With PBE+D3(BJ), we obtain for a 2D form of Ti<sub>3</sub>SnSe<sub>8</sub> (P-3m1) (N = 2 layers) a computed energy gap of 0.00 eV. With DFT (PBE), we obtain for Si<sub>2</sub>CGe (P3m1) a length of lattice vector a of 3.533 angstrom, a c-axis length of 5.972 angstrom, a volumetric mass density of 3.621 g/cc, an average nearest-neighbour interatomic distance of 2.062 angstrom and a shortest interatomic contact of 1.923 angstrom. Calculations on a neutral sulfur vacancy (V<sub>S</sub>) (site 2 of 2) in Pb<sub>4</sub>S<sub>2</sub>SeTe (P2/m) (cell size N<sub>atoms</sub> = 32) with DFT (PBE) yield an average outward relaxation of the first-neighbor shell around the defect of -0.011 angstrom and a largest displacement of a host atom of 0.043 angstrom. Calculations on NaLaOSe (R3m) with DFT (PBE) (remark: doubtful: the cell is unstable against strain in DFT) yield a single-crystal elastic constant C11 of 94.69 GPa, a single-crystal elastic constant C12 of 47.77 GPa, a single-crystal elastic constant C13 of 11.98 GPa, a single-crystal elastic constant C33 of 34.15 GPa, a single-crystal elastic constant C44 of 2.57 GPa and a Hill shear modulus of 22.85 GPa. In the lab, Nb (Im-3m) shows a mean surface energy of 2.1 J/m² (high temperature, printed temperature unit doubtful). Calculations on a (111)-oriented surface of Nb (Im-3m) (6.6 Å slab) with PET-OMat-S (machine-learned potential) yield an E<sub>surf</sub> of 2.30 J m-2. Calculations on a neutral antimony vacancy (V<sub>Sb</sub>) in InAlNSb (R3m) (pure-element reservoirs, 28-atom supercell) with DFT (PBEsol) yield an E<sub>f</sub> of 0.33 eV. With DFT (PBE), we obtain for HfZr<sub>2</sub>GeO<sub>8</sub> (Pmmm) an effective mass of electrons of 0.36 m₀. With BLYP, we obtain for CoAg (R-3m) a density of states within about 0.2 eV of the Fermi energy of 1.077 states/eV per atom, a Fermi-surface average of v<sub>F</sub> of 3.309 10⁵ m/s, a spin polarisation near the Fermi level of -73.63 % and a highest spin magnetic moment among all atomic sites of 1.696 μ_B. With r²SCAN+D3(BJ), we obtain for the (11-20) surface of NaBa3N (P63/mmc) (8.3 Å film) a vacuum work function of 2.58 eV. Calculations on Si substituting for P (next to 3 Ga and 1 In) in CuPt-ordered InGaP2 (R3m) (under +1.5% of biaxial strain in the (0001) plane ({111} on the underlying cubic axes), 1 in 14) with DFT (PBE) yield a length of lattice vector a of 4.114 angstrom, a c-axis length of 19.84 angstrom, a ⟨d<sub>NN</sub>⟩ (dopant site, 4-fold coordination) of 2.500 angstrom and a change in average atomic volume of 0.292 %. With DFT (PBE), we obtain for a neutral boron vacancy (V<sub>B</sub>) in Mg<sub>6</sub>Zn<sub>2</sub>BN (P4/mmm) (cell size N<sub>atoms</sub> = 40) an average outward relaxation of the first-neighbor shell around the defect of -0.022 angstrom and a largest displacement of a host atom of 0.140 angstrom. Measurements on V3B2 (P4/mbm) find a = 5.746, c = 3.032 Å and a density of 5.83 g/cm³ (X-ray). With DFT (PBE), we obtain for V<sub>3</sub>B<sub>2</sub> (P4/mbm) a length of lattice vector a of 5.722 angstrom, a c-axis length of 3.017 angstrom, a volumetric mass density of 5.866 g/cc, an average nearest-neighbour interatomic distance of 2.088 angstrom and a shortest interatomic contact of 1.790 angstrom. Calculations on a (11-20)-oriented surface of Y<sub>2</sub>C electride (10.7 Å slab) with DFT-LDA yield a density of states within about 0.2 eV of the Fermi energy of 0.896 states/eV per atom. Calculations on a neutral sulfur vacancy (V<sub>S</sub>) (next to 3 Hf) in HfNbS<sub>4</sub> (P-3m1) (pure-element reservoirs, 24-atom supercell) with PBE+D3(BJ) yield an E<sub>f</sub> of 3.96 eV. With PBE+D3(BJ), we obtain for a 2D form of MoSTe (Cm) (N = 2 layers) a cleavage energy of 0.56 J m-2. Calculations on a (001)-oriented surface of CrB-type NiB (10.4 Å slab) with r2SCAN meta-GGA (remark: doubtful: it includes the strain energy of another functional's geometry) yield an E<sub>surf</sub> of 2.66 J m-2.